[DD-PBE0] RbLiWO4 [I-4]: calculated lowest direct band-gap energy E_dir = 8.718 eV
[r2SCAN meta-GGA] Zr6N [P-31m]: intrinsic resistivity at 300 K = 92 μΩ cm
[HSE06 hybrid DFT] In3AlP2As2 [P3m1], -1.5% uniaxial strain along [1-100]: mean atomic volume = 25 Å³/atom
[HSE06 hybrid DFT] TaNb5 [Cmmm]: density of states within about 0.2 eV of the Fermi energy = 1.203 states/eV per atom
[r2SCAN meta-GGA] Ga2Al5As2Sb5 [R3m], under uniaxial strain of +2.4% in the [0001] direction (remark: without LO-TO splitting): maximum zone-center phonon frequency (no LO-TO splitting) = 350 cm^-1
[DFT (PBEsol)] MgZn4SSe4 [R3m]: ε(0) = 10
[DFT (PBEsol)] NbRuAs [F-43m]: GH = 71.30 GPa, Young's modulus (Voigt–Reuss–Hill average) = 191.3 GPa, elastic tensor component C11 = 277.6 GPa, elastic tensor component C12 = 162.6 GPa, elastic tensor component C44 = 82.38 GPa
[DFT (PBEsol)] In5P3S3 [Pmm2] (remark: doubtful): ε(0) = 13